DFT results

RPBE gives an ordered alloy formed by replacing 1 out of every 16 Cu atoms with As in copper in #225 (Cu₁₅As (charge state 0, space group Im-3m)) a lattice constant a_avg expressed for the parent unit cell of 3.703 Å.

RPBE predicts that an ordered alloy formed by replacing 1 out of every 16 Ru atoms with Ca in ruthenium metal in #194 (charge-neutral Ru₁₅Ca cell with P6̄m2 symmetry) has a lattice constant a_avg expressed for the parent unit cell of 2.763 Å and an average lattice parameter c referred to the host unit cell of 4.391 Å.